{"formula": "MnScCl5", "sg": "C2/c", "xc": "r²SCAN+U+rVV10", "mean Bader basin volume (Mn) [Å³]": 14.2, "mean Bader basin volume (Sc) [Å³]": 9.6, "mean Bader basin volume (Cl) [Å³]": 31.9}
{"formula": "Ag2ZnMnO4", "sg": "P2/m", "xc": "r²SCAN+U", "mean Bader basin volume (Ag) [Å³]": 18.0, "mean Bader basin volume (Zn) [Å³]": 8.6, "mean Bader basin volume (Mn) [Å³]": 6.9, "mean Bader basin volume (O) [Å³]": 11.2}
{"formula": "YAlS3", "sg": "Pnma", "xc": "r²SCAN", "mean Bader basin volume (Y) [Å³]": 14.2, "mean Bader basin volume (Al) [Å³]": 4.7, "mean Bader basin volume (S) [Å³]": 25.8}
{"formula": "TbCr4Al8", "sg": "I4/mmm", "xc": "r²SCAN", "mean Bader basin volume (Tb) [Å³]": 17.7, "mean Bader basin volume (Cr) [Å³]": 16.7, "mean Bader basin volume (Al) [Å³]": 15.8}
{"formula": "SrRhBi2", "sg": "Immm", "xc": "r²SCAN+rVV10", "mean Bader basin volume (Sr) [Å³]": 20.2, "mean Bader basin volume (Rh) [Å³]": 23.9, "mean Bader basin volume (Bi) [Å³]": 32.1}
{"formula": "NaLaTc2O8", "sg": "I-4", "xc": "r²SCAN", "mean Bader basin volume (Na) [Å³]": 8.5, "mean Bader basin volume (La) [Å³]": 17.8, "mean Bader basin volume (Tc) [Å³]": 10.8, "mean Bader basin volume (O) [Å³]": 14.7}
{"formula": "Ba4Ge3S9Cl2", "sg": "P63", "xc": "r²SCAN+rVV10", "mean Bader basin volume (Ba) [Å³]": 27.1, "mean Bader basin volume (Ge) [Å³]": 12.8, "mean Bader basin volume (S) [Å³]": 31.8, "mean Bader basin volume (Cl) [Å³]": 32.4}
{"formula": "Y2Co2IrB6", "sg": "Cmmm", "xc": "r²SCAN", "mean Bader basin volume (Y) [Å³]": 12.6, "mean Bader basin volume (Co) [Å³]": 10.9, "mean Bader basin volume (Ir) [Å³]": 17.9, "mean Bader basin volume (B) [Å³]": 9.0}